1. mixed OH- and H-terminated Ge(100)-(2×1), one of each on every dimer, OH all on one side of the dimer row, reaction O-H* + ZrCp(NMe2)3 → O-Zr(C5H5)(NMe2)2* + HNMe2 (first ligand exchange), surface cell area 1.28 nm²: rev-vdW-DF2//r2SCAN+rVV10 (remark: not checked against measurements) pre-reaction adsorption energy, negative when bound -0.98 eV, ΔE_rxn from the separated reactants to the separated products -1.39 eV, ΔE_rxn from the separated reactants to the separated products, at the most favourable site found -1.53 eV, reaction energy ΔE, separated reactants → adsorbed products (before desorption) -2.06 eV, energy cost of desorbing the gaseous product from the surface 0.67 eV
2. (111) surface of silicon with one Cl atop every top-layer Si atom, etch step (*Si)3SiCl + Br2(g) → (*Si)2SiBrCl + *SiBr (Br2 breaking the Si-Si back bond), surface unit cell of 1.15 nm²: RPBE//r2SCAN+rVV10 (remark: not checked against measurements) binding energy of the reactant on the surface before reaction (negative if bound) 0.11 eV
3. hydroxylated (101) surface of α-cristobalite SiO2, 4.9 OH nm⁻², all single silanols, reaction O-W(NtBu)2(NMe2)* + O3 → O-W(NtBu)2(NMeCH2-OOOH)* (oxidant's insertion; following O-H* + W(NtBu)2(NMe2)2 → O-W(NtBu)2(NMe2)* + HNMe2; the grafted W is bonded to one O of the surface), surface cell area 1.63 nm²: r2SCAN+rVV10 (remark: not checked against measurements; an electron probably moves on adsorption; the surface has already gained unpaired spins) pre-reaction adsorption energy, negative when bound -1.14 eV
4. LaCl3(10-10) slab, ligand transfer Cl* + HCOOH → HCOO* + HCl, which hands HCOO to a top La atom (originally bonded to 8 Cl), surface unit cell of 1.96 nm²: rev-vdW-DF2//r2SCAN+rVV10 (remark: not checked against measurements) binding energy of the reactant on the surface before reaction (negative if bound) -1.01 eV, ΔE_rxn (separated reactants → separated products) -0.31 eV, reaction energy before product desorption, relative to the separated reactants -0.52 eV, desorption energy of the gaseous reaction product 0.21 eV
5. bare amorphous Al2O3, etch step CH3Cl(g) → CH3 (on 1 O) + Cl (on 1 Al), with the surface's O-Al and O-Al formed, and O-Al parted (CH3Cl breaking its C-Cl bond), 1.11 nm² cell: r2SCAN+rVV10 (remark: not checked against measurements; one patch of a glass that a learned potential made) initial-state adsorption energy E_ad (negative for binding) -0.85 eV, ΔE (separated reactants → product) -1.63 eV
6. clean (110) surface of GaSb, reaction Bi(CH3)3(g) → Bi(CH3)2* + CH3* (dissociative adsorption; Bi(CH3)2 goes to the Sb atom and CH3 to the Ga atom) at two bonded surface atoms (bare Ga and bare Sb), surface cell area 1.58 nm²: RPBE//r2SCAN+rVV10 (remark: not checked against measurements) pre-reaction adsorption energy, negative when bound 0.07 eV, reaction energy ΔE, separated reactants → product -0.41 eV
7. α-AlF3(01-12) (CN = 5 site), ligand transfer F* + In(CH3)3 → CH3* + InF(CH3)2, which hands CH3 to a top Al atom (originally bonded to 5 F), surface unit cell of 1.92 nm²: RPBE//r2SCAN+rVV10 (remark: not checked against measurements) binding energy of the reactant on the surface before reaction (negative if bound) -0.56 eV, ΔE_rxn (separated reactants → separated products) 1.50 eV, reaction energy before product desorption, relative to the separated reactants 0.30 eV, desorption energy of the gaseous reaction product 1.20 eV
8. (2×1) phase of H-covered Ge(001), reaction BCl3(g) + H* → BCl2* + HCl(g) (exchange with a surface group; the two bonds swap partners) at a surface Sn atom next to Ge, surface cell area 2.56 nm²: RPBE//r2SCAN+rVV10 (remark: not checked against measurements) pre-reaction adsorption energy, negative when bound 0.34 eV, ΔE_rxn from the separated reactants to the separated products 0.73 eV, reaction energy ΔE, separated reactants → adsorbed products (before desorption) 0.97 eV, energy cost of desorbing the gaseous product from the surface -0.24 eV
9. bare zinc-blende ZnS(110), etch step HF(g) → F (on 1 Zn) + H (on 1 S), with the surface's Zn-S parted (HF splitting its H-F bond, starting over Zn and S), 1.22 nm² cell: ωB97M-V//r2SCAN+rVV10 (remark: not checked against measurements) binding energy of the reactant on the surface before reaction (negative if bound) -0.58 eV, E_product − E_reactants for the same dissociation (reactants separated, product the lowest in energy found and possibly bonded otherwise than written) 0.19 eV
10. H-covered AlN(000-1), reaction GaCl(g) + H* → GaHCl* (insertion in a surface bond) at a surface N atom, H atop 3 of 4 outermost atoms, 1.00 nm² lateral cell: r2SCAN+rVV10 (remark: not checked against measurements) reactant E_ad (negative for exothermic adsorption) -1.49 eV, product energy relative to the isolated reactants -0.99 eV
11. InP(111)A-2×2, otherwise clean, reaction AsH2C(CH3)3(g) + CH3* → AsHC(CH3)3* + CH4(g) (exchange with a surface group; the molecule's H atom bonds to the surface group's C atom, and the rest of the molecule stays on the surface) at a surface In atom, H on an adjacent P, 1.80 nm² surface cell: ωB97M-V//r2SCAN+rVV10 (remark: not checked against measurements) pre-reaction adsorption energy, negative when bound -0.89 eV, ΔE_rxn from the separated reactants to the separated products -1.22 eV, reaction energy ΔE, separated reactants → adsorbed products (before desorption) -1.46 eV, energy cost of desorbing the gaseous product from the surface 0.23 eV
12. monolayer WS2, etch step O3(g) → O (on 1 S) + O2 (near the surface, with no covalent bond to it) (O3 breaking its O-O bond), 1.39 nm² cell: rev-vdW-DF2//r2SCAN+rVV10 (remark: not checked against measurements) binding energy of the reactant on the surface before reaction (negative if bound) -0.25 eV
13. hydroxylated rutile SnO2(110) with 4.7 terminal OH and 4.7 μ-OH per nm², reaction O-H* + AlMe3 → O-AlMe2* + CH4 (first ligand exchange), surface cell area 1.29 nm²: RPBE//r2SCAN+rVV10 (remark: not checked against measurements; other bonds change too; sensitive to the slab's thickness) pre-reaction adsorption energy, negative when bound 0.03 eV, ΔE_rxn from the separated reactants to the separated products -2.03 eV, reaction energy ΔE, separated reactants → adsorbed products (before desorption) -1.92 eV, energy cost of desorbing the gaseous product from the surface -0.10 eV
14. otherwise unpassivated InAs(110) surface, reaction AsH3(g) + Cl* → AsH2* + HCl(g) (exchange with a surface group; the molecule's H atom bonds to the surface group's Cl atom, and the rest of the molecule stays on the surface) at a surface In atom, H on an adjacent As, 1.57 nm² surface cell: r2SCAN+rVV10 (remark: not checked against measurements) pre-reaction adsorption energy, negative when bound -0.59 eV, ΔE_rxn from the separated reactants to the separated products 0.81 eV
15. pristine monoclinic HfO2(-111), ligand transfer O* + TaF5 → O-TaF4* + F*, which hands F to a top Hf atom (originally bonded to 6 O), surface unit cell of 1.31 nm²: ωB97M-V//r2SCAN+rVV10 (remark: not checked against measurements) binding energy of the reactant on the surface before reaction (negative if bound) -3.67 eV, ΔE_rxn (separated reactants → product) -3.43 eV
16. GaF3(01-12) at its fivefold site, ligand transfer F* + Al(C2H5)3 → C2H5* + AlF(C2H5)2, which hands C2H5 to a top Ga atom (originally bonded to 5 F), surface unit cell of 2.01 nm²: rev-vdW-DF2//r2SCAN+rVV10 (remark: not checked against measurements) binding energy of the reactant on the surface before reaction (negative if bound) -2.51 eV, ΔE_rxn (separated reactants → separated products) -0.80 eV, reaction energy before product desorption, relative to the separated reactants -2.56 eV, desorption energy of the gaseous reaction product 1.76 eV, reaction energy with the surface in its lowest-energy configuration found, separated reactants to separated products -0.90 eV
17. (110)-oriented RuO2 with a clean surface, etch step SF6(g) → 2 F (each on 1 Ru) + SF4 (near the surface, with no covalent bond to it) (SF6 breaking its S-F bond), surface unit cell of 1.18 nm²: r2SCAN+rVV10 (remark: not checked against measurements; r2SCAN+rVV10's magnetism here may be an artefact) binding energy of the reactant on the surface before reaction (negative if bound) -0.59 eV, ΔE_rxn (separated reactants → product) -1.71 eV
18. β-Si3N4(0001) with 6.0 NH2 and 6.0 NH per nm², etch step (*N)2(*NH)SiF + HF(g) → (*N)(*NH)SiF2 + *NH (HF breaking the Si-N back bond (to *N)), 1.50 nm² cell: RPBE//r2SCAN+rVV10 (remark: not checked against measurements) binding energy of the reactant on the surface before reaction (negative if bound) -0.40 eV, ΔE_rxn (separated reactants → product) 0.89 eV, ΔE (separated reactants → product, best site) 0.22 eV
19. hydroxylated bixbyite In2O3(111), OH_br density = 3.4 nm⁻² (br = bridging), reaction O-Sn(tBu)(NMe2)2* + H2O → O-Sn(tBu)(NMe2)(OH)* + HNMe2 (co-reactant's ligand exchange; following O-H* + Sn(tBu)(NMe2)3 → O-Sn(tBu)(NMe2)2* + HNMe2; the grafted Sn is bonded to one O of the surface), surface cell area 1.78 nm²: HSE06-D3(BJ)//r2SCAN+rVV10 (remark: not checked against measurements) pre-reaction adsorption energy, negative when bound -0.75 eV, ΔE_rxn from the separated reactants to the separated products 0.19 eV, ΔE_rxn from the separated reactants to the separated products, at the most favourable site found -0.16 eV, reaction energy ΔE, separated reactants → adsorbed products (before desorption) -0.08 eV, energy cost of desorbing the gaseous product from the surface 0.28 eV
20. bare TiN(100), reaction W(NtBu)2(NMe2)2 → W(NtBu)2(NMe2)* + NMe2* (dissociative adsorption), 1.16 nm² cell: r2SCAN+rVV10 (remark: not checked against measurements) pre-reaction adsorption energy, negative when bound -3.33 eV, reaction energy ΔE, separated reactants → product -2.58 eV, ΔE_rxn from the separated reactants to the product, at the most favourable site found -3.46 eV
21. amorphous Si2N2O surface with 1.7 NH2/nm², 3.4 OH/nm² and 3.4 NH/nm², etch step (*N)(*O)2SiF + H2O(g) → (*N)(*O)SiF(OH) + *OH (H2O breaking the Si-O back bond), at the reacting Si, whose initial neighbours F, O, O and N sit at 1.59, 1.62, 1.62 and 1.70 Å, with cleavage of the 1.62 Å bond, lateral cell area 1.18 nm²: r2SCAN+rVV10 (remark: not checked against measurements; one patch of a glass that a learned potential made; one site of one small amorphous model; the surface is metastable, as it has a lower form) initial-state adsorption energy E_ad (negative for binding) -0.84 eV
22. diamond(111), with one H on each top C atom, etch step (*C)3CH + O(g) → (*C)3C• + OH(g) (O• taking H), 0.88 nm² cell: rev-vdW-DF2//r2SCAN+rVV10 (remark: not checked against measurements; the gas has taken charge in one state, which semilocal DFT tends to put too low) binding energy of the reactant on the surface before reaction (negative if bound) -0.64 eV
23. Au(111) clean surface, reaction CoCp(CO)2 → Co(C5H5)(CO)* + CO* (dissociative adsorption), surface cell area 1.16 nm²: RPBE//r2SCAN+rVV10 (remark: not checked against measurements) pre-reaction adsorption energy, negative when bound 0.83 eV, reaction energy ΔE, separated reactants → product 1.39 eV
24. otherwise hydrogen-terminated Ge(001) 2x1 surface, reaction SiH2Cl2(g) → SiH2Cl* + Cl* (dissociative adsorption; SiH2Cl goes to the P atom and Cl to the Ge atom) at the two atoms of one dimer (bare Ge and bare P), surface cell area 2.56 nm²: HSE06-D3(BJ)//r2SCAN+rVV10 with a ωB97M-V cluster correction (remark: not checked against measurements) pre-reaction adsorption energy, negative when bound -0.52 eV, reaction energy ΔE, separated reactants → product -0.31 eV